DFT results

DD-r2SCAN gives Au on Zn's site in wurtzite ZnO [P63mc] (net spin 1 μB at charge 0 and 0 μB at charge -1) a configuration coordinate displacement ΔQ for the 0/-1 transition of 4.32 amu^½ Å and a maximum ionic displacement between the 0 and -1 charge states of 0.29 angstrom.
transition-state theory on RPBE//r2SCAN+rVV10 predicts that the reaction AsHC(CH3)3* → AsH* + H* + CH2C(CH3)2(g) (β-hydride elimination; the group's β H atom goes to a surface Ga atom that is two bonds from its site) at a threefold atom at the trench's edge and the dimer atom that it bears (Ga-AsHC(CH3)3 and As-H) on otherwise clean GaAs(001)-β2(2×4) surface (slab model with a 2.55 nm² lateral cell) (remark: not checked against measurements; a lower path may exist; the reference surface relaxed to a lower form) has a log10 of the rate constant in s⁻¹ at 400 °C of -5.0, a log10 of the rate constant in s⁻¹ at 550 °C of -1.6 and a log10 of the rate constant in s⁻¹ at 700 °C of 0.7.
transition-state theory on RPBE//r2SCAN+rVV10 gives the reaction SiH4(g) → SiH3* + H* (dissociative adsorption; SiH3 goes to the P atom and H to the In atom) at two top atoms that face each other across a trough (bare In and bare P) on bare InP(110) (simulation box cross-sectional area: 1.47 nm2) (remark: r2SCAN+rVV10 missed its lab check on barriers) a log10 of the reaction rate per free site (s⁻¹) from the gas phase at 1 Torr and 400 °C of -4.2, a log10 of the reaction rate per free site (s⁻¹) from the gas phase at 1 Torr and 550 °C of -3.0 and a log10 of the reaction rate per free site (s⁻¹) from the gas phase at 1 Torr and 700 °C of -2.1.
r2SCAN+rVV10 predicts that one Fe atom on free-standing monolayer 1H-MoSe2 with a vacancy of one Mo and all its six Se neighbours (remark: this method missed its lab check; the empty opening is metastable; a lower state that displaces an atom of the sheet isn't counted) has a binding strength at the deepest site, measured from the isolated atom (positive if bound) of 5.44 eV, an E_f at the lowest-energy site (μ_Fe = bulk Fe) of -0.56 eV and an energy of the most strongly bound site measured from the adatom state on the pristine sheet of -3.77 eV.
rev-vdW-DF2 gives Pd_Ni in FM Ni(100) (site depth 1.7 Å) (remark: this method missed its lab check on pure metals) a substitution energy of Pd for Ni relative to solid Pd and ferromagnetic bulk Ni of 0.30 eV and an impurity segregation energy, E(this site) − E(same site type 5.2 Å deep) of 0.06 eV.
HSE06 predicts that the Hf_Zr–La_Zr center in monoclinic ZrO2 (charge 0, spin 1/2, about C1 symmetry, nucleus: Hf with 7 O at 2.02 to 2.50 Å, part of the defect, 2.04 Å from the atom with the most spin) (remark: a lower, rearranged state exists; the isotropic part lacks core polarization) has a smallest-magnitude principal value of the ¹⁷⁷Hf hyperfine tensor of -20.7 MHz, a hafnium-177 hyperfine interaction tensor eigenvalue with the middle absolute value of -21.5 MHz and a ¹⁷⁷Hf principal hyperfine coupling constant (largest in magnitude) of -23.8 MHz.
r2SCAN gives Ge on Si's site near the interface of Si4O5N2 on Si(001) (1.4 Å into the amorphous Si4O5N2 from interface 2, at a site bonded to 1 N + 3 O) (remark: one site in one model; shallow levels aren't counted) a stable charge state throughout the Si band gap of 0.00 e.
RPBE//r2SCAN+rVV10 gives the etch step (*Si)SiCl3 + Br(g) → *Si• + SiBrCl3(g) (Br• breaking the last Si-Si back bond; once the site has reacted with 2 Cl2) on Si(100)-(2×1), with one Cl on each dimer atom (1.18 nm² cell) (remark: r2SCAN+rVV10 missed its lab check on barriers; a lower path may exist; includes the strain of a crowded layer; its electronic state is in doubt; semilocal DFT tends to lower or remove radicals' barriers) an energy barrier of the back reaction from the adsorbed products of 5.70 eV.
PBEsol ΔSCF on r2SCAN+rVV10 geometries gives a C atom (bonded to 3 H and C; one of 6 alike) of intact adsorbed SiH2(NHtBu)2 on pristine (010) facet of Pnma NiSi (smallest lattice constant b) (adsorbed at an areal density of 0.44/nm²) (remark: its lab check passed, but had no case like this; the thin slab distorts; the surface is metastable, as it has a lower form; the hole is probably overscreened in this small cell) a C 1s binding energy (referenced to the Fermi level, calibrated to one measured line) of 285.55 eV.
rev-vdW-DF2 predicts that an ordered monolayer of the phosphonic acid C8H19O3P (R-PO(OH)2 → RPO3* + H2, R = octyl) on bare Al(111) substrate (remark: not checked against measurements; a thicker slab binds a little more weakly; a small difference, which magnifies errors; at one density or more, the molecules pull a cation off the surface, and may etch it) has a ΔE per added molecule (4.15 → 4.84 molecules/nm², ΔE < 0 favorable) of -8.5 eV.
rev-vdW-DF2 gives the band of the O-H stretch of OH bonded to two Al (the lower in wavenumber of 2 such; 2 modes per cell) at the reacting site before the step O-H* + HfBr4 → O-HfBr3* + HBr on hydroxylated (0001) surface of α-Al2O3 at a bridging OH coverage of 15.3 nm⁻² (computational cell 1.4 nm² in area) (remark: not checked against measurements) an out-of-plane IR intensity per cell of 13 km/mol.
r2SCAN predicts that tetragonal (P42/nmc) HfO2 with La on 3.12% of the cation sites and V on 3.12% of the cation sites (stress-free, one quasi-random Hf30LaVO64 cell) (remark: not checked against measurements; the tetragonal cell is distorted, and is tetragonal only on average) has an average ion-clamped dielectric constant ε_∞ of 4.75.
PBEsol gives tetragonal P42/nmc HfO2 with Sc and Mo substituting 12.5% and 6.25% of the cations, respectively (cell and ions relaxed to zero stress, single Hf26Sc4Mo2O64 SQS cell) (remark: not checked against measurements; the tetragonal cell is distorted, and is tetragonal only on average) an average ion-clamped dielectric constant ε_∞ of 5.35.
r2SCAN gives a Ga atom (bonded to 4 O; to 5 O without the defect; 2.30 Å from the defect) at an O vacancy holding two H (charge +2; as one H on metal and a hydroxyl; the missing O was bonded to 2 Ga and 2 Zn; nearest metals Ga at 1.7 Å, Ga at 2.3 Å, Zn at 2.4 Å, Zn at 2.5 Å and Ga at 3.5 Å) in a-GaZnO (Ga:Zn = 2:1) (remark: such values missed their lab check; a learned potential made the glass) a NQCC C_Q for Ga-71 of -15.1 MHz and an EFG asymmetry parameter η of 0.72.
HSE06 gives Pd_Ti in rutile TiO2 [P42/mnm, No. 136] (charge +2, spin 1, about Cs symmetry, nucleus: O with 1 Pd at 1.94 Å and 2 Ti at 2.14 to 2.18 Å, with the most spin, mean of 2 alike) (remark: a lower, rearranged state exists) a PAW-sphere p spin population of the atom of 0.684 electrons.
HSE06 on r2SCAN geometries predicts that BAs (F-43m) with S on 6.25% of the As sites (2.3×10²¹ cm⁻³) (periodic array of neutral dopants, at the undoped r2SCAN lattice, no spin-orbit coupling) (remark: not checked against measurements) has a VBM energy of the doped crystal relative to the pristine VBM, after alignment at the host cores of -0.162 eV, a Bloch spectral weight of the VB edge of 97 %, a VBM weight on S of 2.2 %, a ΔE_C on doping (host-core aligned) of -0.190 eV, a CBM spectral weight of 97 % and a S-projected weight of the conduction-band edge of 7.0 %.
rev-vdW-DF2 predicts that a single Pt-for-Ti substitution 0.2 Å under the mixed Si–Ti termination of Ti5Si3(0001) has a height of Pt relative to the top atomic plane of the clean surface of -0.39 angstrom, a distance of Pt from the ideal lattice position of 0.24 angstrom, a nearest-neighbor Pt–Si distance of 2.49 angstrom, a nearest-neighbor Pt–Ti distance of 2.87 angstrom, a Bader charge of the platinum atom of -1.41 e and a Δr_max (host atoms) of 0.17 angstrom.
PBEsol on HSE06 geometries gives the Y_Hf–H_i center in baddeleyite-type HfO2 (charge -1, spin 1/2, about C1 symmetry, nucleus: Hf with 7 O at 2.05 to 2.24 Å, 3.54 Å from the atom with the most spin) (remark: hardly checked against measurements for such a metal; this charge is never the stable one; the orbital term is left out, and may be large; the isotropic part lacks core polarization) a Hf-177 isotropic HFCC of 12.9 MHz and a dipolar ¹⁷⁷Hf hyperfine coupling constant T (A∥ = a_iso + 2T) of -0.42 MHz.
r2SCAN+rVV10 gives the ligand transfer F* + GeCl4 → Cl* + GeFCl3, which hands Cl to the added Al atom (originally bonded to 5 F) on α-AlF3(01-12) with one added AlF3 unit (1.92 nm² cell) (remark: this method missed its lab check on barriers; a higher saddle may lie on the way; a lower path may exist; the barrier may be largely the molecule's release from another site) an intrinsic activation energy (relative to the adsorbed reactant) of 1.39 eV, a ΔE_TS (relative to the separated reactants) of 0.67 eV and an energy barrier of the back reaction from the adsorbed products of 0.41 eV.
ωB97M-V//ωB97X-D3(BJ) predicts that the formation of NiHCl2I from NiCl2 and HI by gas-phase oxidative addition (remark: this method missed its lab check on transition metals' reaction enthalpies; spin-contaminated; a species has a lower, rearranged form) has a H(products) − H(reactants) at 298 K of 134.5 kJ/mol, a reaction free energy ΔG at 100 °C and 1 bar of 180.4 kJ/mol, a reaction free energy ΔG at 200 °C and 1 bar of 192.8 kJ/mol, a reaction free energy ΔG at 300 °C and 1 bar of 205.0 kJ/mol and a reaction free energy ΔG at 400 °C and 1 bar of 217.2 kJ/mol.
LAK with a full core hole on r2SCAN geometries predicts that an O atom (neighbours Ga at 1.84 Å (which has 4 O), Ga at 1.84 Å (4 O), Zn at 2.02 Å (4 O)) in amorphous InGaZnO4 of low density (5.24 g/cm³) (defect-free, quenched sample 7, 1 eV broadening, energy scale calibrated to ZnO's measured peak) (remark: not checked against measurements; a learned potential made the glass) has an O K-edge XAS peak cross-section (1st of 2 peaks) of 1.37 Mb and a maximum cross-section σ_max of O K-edge absorption peak 2 of 2 of 0.35 Mb.
ωB97M-V//ωB97X-D3(BJ) predicts that the gas-phase dissociation GaCl2(hmds)⁻ → GaCl2 + hmds⁻ (hmds: bis(trimethylsilyl)amido) (remark: not checked against measurements) has a dissociation energy D_0 of 2.78 eV.
r2SCAN predicts that Al1 Ni1 [Pm-3m, No. 221] (stretched along [100] with all other stress components relaxed to a constant 2 GPa hydrostatic tension, stress and strain in excess of their hydrostatic values) (remark: past the first instability in r2SCAN) has a true tensile stress at 40% strain of 31.8 GPa, a true tensile stress at 42.5% strain of 34.3 GPa, a true tensile stress at 45% strain of 36.4 GPa, a true tensile stress at 47.5% strain of 38.3 GPa, a true tensile stress at 50% strain of 39.8 GPa and a true tensile stress at 52.5% strain of 40.9 GPa.
r2SCAN predicts that Pt_Zn in sphalerite (ZnS) (remark: this charge state isn't settled) has a shortest Pt–S bond length, q = +1 of 2.37 angstrom and a Pt displacement from the ideal lattice site, charge state +1 of 0.04 angstrom.